Calculated properties

Formula, Space group, Method, Result
Ba₂ErCl₇, P2₁/c, r²SCAN+rVV10, electron effective mass along a 3.7 m_e; electron effective mass along [010] 8.2 m_e; electron effective mass me* along the c direction 14 m_e
Fr₂Au₂S₃, C2/c, r²SCAN+rVV10, calculated bandgap energy 2.23 eV
ScCr₃O₉, Cc, r²SCAN+U, net spin moment 0.00 μ_B/atom
HfAlSi, Cmcm, r2SCAN meta-GGA, average Bader volume per Hf atom 14.8 Å³; average Bader volume per Al atom 16.7 Å³; average Bader volume per Si atom 19.2 Å³
C₈H₁₂CuN₄O₆V₂, P2₁/c, r²SCAN+rVV10, 2p orbital population per O atom (occupied states) 4.8; occupied O 2p band center relative to the valence band maximum -3.12 eV; 2p orbital population per N atom (occupied states) 3.3; occupied N 2p band center relative to the valence band maximum -5.19 eV; 1s orbital population per H atom (occupied states) 0.7; occupied H 1s band center relative to the valence band maximum -6.14 eV
BaCa₃Ni, Pm3̄m, r2SCAN meta-GGA, ⟨q_Bader⟩(Ba) 0.63 e; ⟨q_Bader⟩(Ca) 1.02 e; ⟨q_Bader⟩(Ni) -3.69 e
α-K₃NiO₂, -, r2SCAN meta-GGA, conduction-band effective mass parallel to the ab plane 8.2 m_e; electron effective mass me* along the c direction 34 m_e
Hf₂Rh₃In₂, R3̄m, r2SCAN meta-GGA, 5p orbital population per In atom (occupied states) 2.2; centroid of the occupied In 5p PDOS (EF = 0) -3.32 eV
WNi2Ru, P4/mmm, r2SCAN meta-GGA, position of the reflectivity dip 420 nm; dip reflectance 60 %
SrCoCl₄, I4₁/a, r²SCAN+U+rVV10, heat of formation -1.94 eV per atom
Ta₅Fe₆Al, Immm, r2SCAN meta-GGA, mean atomic volume 13.9 Å³ per atom
TlMn4O8, C2/m, r²SCAN+U, N(EF) with SOC 0.30 per eV per atom
LaIrIn₂, Cmcm, r2SCAN meta-GGA, 5s orbital population per In atom (occupied states) 1.1; centroid of the occupied In 5s PDOS (EF = 0) -6.14 eV; 5p orbital population per In atom (occupied states) 2.0; centroid of the occupied In 5p PDOS (EF = 0) -3.02 eV
Li₂MnP₂O₇, P2₁/c, r²SCAN+U, manganese electric field gradient (Vzz) 1.22 ×10²¹ V/m²; electric field gradient asymmetry η at the manganese nucleus 0.78; absolute value of eQV_zz/h at the manganese nucleus 9.71 MHz; highest-frequency Mn NQR line 2.66 MHz
K₂UTiN₄, P2/m, r2SCAN meta-GGA, average Bader volume per K atom 17.8 Å³; average Bader volume per U atom 15.2 Å³; average Bader volume per Ti atom 8.3 Å³; average Bader volume per N atom 15.0 Å³
CuPt-ordered InGaP₂, R3m, r2SCAN meta-GGA, energy spacing of the two uppermost valence bands 0.00 eV